Simulation summary

At the r2SCAN+rVV10 with HSE06 band edges level, a bilayer with WSi$_2$N$_4$ on top of MoSeTe (remark: this method failed a lab check: barrier for holes) shows a band offset VBM(bottom layer) − VBM(top layer) of 0.755 eV.

At the r2SCAN+rVV10 with HSE06 band edges level, a bilayer with BiOCl on top of GeSe (remark: this method failed a lab check: barrier for holes) shows a band offset VBM(bottom layer) − VBM(top layer) of 3.19 eV.

According to r2SCAN+rVV10 with HSE06 band edges, a bilayer with Mo$_x$W$_{1-x}$Se$_2$ (x = 0.75) on top of WSe$_2$ (remark: this method failed a lab check: barrier for holes) has a band offset VBM(bottom layer) − VBM(top layer) of 0.272 eV.

According to r2SCAN+rVV10 with HSE06 band edges, InOCl on HfSe3 (remark: this method failed a lab check: barrier for holes) has a band offset VBM(bottom layer) − VBM(top layer) of 3.04 eV.

According to r2SCAN+rVV10 with HSE06 band edges, a bilayer with WTeS on top of MoTeS (remark: this method failed a lab check: barrier for holes) has a band offset VBM(bottom layer) − VBM(top layer) of -0.161 eV.

At the r2SCAN+rVV10 with HSE06 band edges level, MoSi2N4 on HgI2 (remark: this method failed a lab check: barrier for holes) shows a band offset VBM(bottom layer) − VBM(top layer) of -0.512 eV.

At the r2SCAN+rVV10 with HSE06 band edges level, a bilayer with ZrSe$_2$ on top of Mo$_x$W$_{1-x}$Se$_2$ (x = 0.5) (remark: this method failed a lab check: barrier for holes) shows a band offset VBM(bottom layer) − VBM(top layer) of 0.498 eV.

According to r2SCAN+rVV10 with HSE06 band edges, a bilayer with GeI$_2$ on top of Bi$_2$Te$_3$ (remark: this method failed a lab check: barrier for holes) has a band offset VBM(bottom layer) − VBM(top layer) of 0.647 eV.

At the r2SCAN+rVV10 with HSE06 band edges level, a bilayer with MoTe$_2$ on top of HfSeS (remark: this method failed a lab check: barrier for holes) shows a band offset VBM(bottom layer) − VBM(top layer) of -0.980 eV.

At the r2SCAN+rVV10 with HSE06 band edges level, a bilayer with Mg(OH)$_2$ on top of Sb$_2$Te$_3$ (remark: this method failed a lab check: barrier for holes) shows a band offset VBM(bottom layer) − VBM(top layer) of 0.575 eV.

According to r2SCAN+rVV10 with HSE06 band edges, ZnPS3 on PtSe2 (remark: this method failed a lab check: barrier for holes) has a band offset VBM(bottom layer) − VBM(top layer) of 0.979 eV.

According to r2SCAN+rVV10 with HSE06 band edges, a bilayer with GaSe on top of In2Se3-oct (remark: this method failed a lab check: barrier for holes) has a band offset VBM(bottom layer) − VBM(top layer) of -0.440 eV.

At the r2SCAN+rVV10 with HSE06 band edges level, a bilayer with Mo$_x$W$_{1-x}$Te$_2$ (x = 0.25) on top of GaS (remark: this method failed a lab check: barrier for holes) shows a band offset VBM(bottom layer) − VBM(top layer) of -2.01 eV.

At the r2SCAN+rVV10 with HSE06 band edges level, a bilayer with WSi$_2$N$_4$ on top of CdPSe$_3$ (remark: this method failed a lab check: barrier for holes) shows a band offset VBM(bottom layer) − VBM(top layer) of -0.517 eV.

According to r2SCAN+rVV10 with HSE06 band edges, a bilayer with Bi$_2$Te$_3$ on top of PtS$_2$ (remark: this method failed a lab check: barrier for holes) has a band offset VBM(bottom layer) − VBM(top layer) of -1.14 eV.

At the r2SCAN+rVV10 with HSE06 band edges level, a bilayer with In2Se3-tet on top of WTeSe (remark: this method failed a lab check: barrier for holes) shows a band offset VBM(bottom layer) − VBM(top layer) of 0.0647 eV.

According to r2SCAN+rVV10 with HSE06 band edges, a bilayer with MoSi$_2$N$_4$ on top of BiI$_3$ (remark: this method failed a lab check: barrier for holes) has a band offset VBM(bottom layer) − VBM(top layer) of -0.835 eV.

According to r2SCAN+rVV10 with HSE06 band edges, In2Se3-tet on PtSeS (remark: this method failed a lab check: barrier for holes) has a band offset VBM(bottom layer) − VBM(top layer) of -1.16 eV.

According to r2SCAN+rVV10 with HSE06 band edges, a bilayer with CdBr$_2$ on top of WSe$_2$ (remark: this method failed a lab check: barrier for holes) has a band offset VBM(bottom layer) − VBM(top layer) of 2.67 eV.

At the r2SCAN+rVV10 with HSE06 band edges level, a bilayer with Mo$_x$W$_{1-x}$Te$_2$ (x = 0.25) on top of SnS (remark: this method failed a lab check: barrier for holes) shows a band offset VBM(bottom layer) − VBM(top layer) of -0.255 eV.

At the r2SCAN+rVV10 with HSE06 band edges level, SnS on GeI2 (remark: this method failed a lab check: barrier for holes) shows a band offset VBM(bottom layer) − VBM(top layer) of -1.19 eV.

According to r2SCAN+rVV10 with HSE06 band edges, Bi2Te2Se on MoSe2 (remark: this method failed a lab check: barrier for holes) has a band offset VBM(bottom layer) − VBM(top layer) of 0.0354 eV.

At the r2SCAN+rVV10 with HSE06 band edges level, a bilayer with CdI$_2$ on top of CdPSe$_3$ (remark: this method failed a lab check: barrier for holes) shows a band offset VBM(bottom layer) − VBM(top layer) of 0.447 eV.

According to r2SCAN+rVV10 with HSE06 band edges, a bilayer with arsenene on top of MoS$_2$ (remark: this method failed a lab check: barrier for holes) has a band offset VBM(bottom layer) − VBM(top layer) of -0.522 eV.